Within PBEsol on HSE06 bands + SOC, K2NaP (F-43m) is found to have a direction-averaged μ_e at 300 K of 167.7 cm²/(V s).